DFT results

- α-cristobalite SiO2(101) surface with 4.9 single silanol groups per nm², band of the Hf-O stretch of OH bonded to Hf (mixed with the antisymmetric Hf-O stretch of O bonded to two Hf; one mode per cell) at the reacting site after the step Hf-O-H* + HfCl4 → Hf-O-HfCl3* + HCl (earlier: HfCl4 binds at O-H and loses Cl as HCl, then H2O replaces the grafted group's Cl with OH, releasing HCl (three times)), 1.6 nm² cell: PBEsol (remark: not checked against measurements; the product may have lower forms; less sure, as it couples to atoms that were held) out-of-plane IR intensity per cell 0.1 km/mol
- fluorinated (111) surface of cubic bixbyite Y2O3 with 3.1 bridging F atoms per nm², F atom (in C5HF6O2; bonded to C, and to Y of the surface) of reacted hexafluoroacetylacetone (enol) (split into C5HF6O2 (on Y) and H (on O)), coverage 0.52 per nm²: HSE06 ΔSCF on r2SCAN+rVV10 geometries (remark: its lab check passed, but had no case like this; other products may be lower) F 1s core ionization energy (relative to the vacuum level of the surface with no adsorbate, calibrated using one experimental peak) 693.34 eV